In2GaSb3 [P3m1] | PBE+D3 | E$_{form}$ -0.14 eV per atom
monoclinic GeSi$_2$N$_4$ [Pm], (100) in-plane biaxial strain of +0.75% | PBE | longest Ge bond length in the first coordination shell 1.871 Å | ε$_⊥$ (normal to the (100) plane) -0.567 %
MgSnN2 [R-3m] | MACE-MPA-0 (machine-learned potential) | average volume per atom 15.8 Å³/atom
trigonal CaBe$_2$CS [P3m1], (0001) in-plane biaxial strain of +3.6% | PBEsol+D3(BJ) | computed bandgap 1.30 eV